orthorhombic Bi$_3$Ca$_8$AsO$_2$ (Amm2) by hybrid DFT (HSE06) (remark: doubtful: it includes the strain energy of another functional's geometry) -> ΔE$_{mix}$ vs. I4/mmm Ca$_4$Bi$_2$O and I4/mmm Ca$_4$As$_2$O 4.444 meV/atom